Computed values

Within r2SCAN, a Zn atom (neighbours O at 1.91, 1.93 and 2.09 Å; H at 1.72 Å; nearest metal In at 3.16 Å; 1.72 Å from the defect) at an O vacancy holding one H (charge +1; as H on metal; the missing O was bonded to 2 In and 1 Zn; nearest metals Zn at 1.9 Å, In at 2.1 Å, In at 2.3 Å, Ga at 3.2 Å and Ga at 3.3 Å) in a-InGaZnO4 (cooling rate 270 K/ps) (remark: such values missed their lab check; a learned potential made the glass) is found to have a QCC C_Q for Zn-67 of 17.3 MHz and an EFG asymmetry parameter η of 0.62.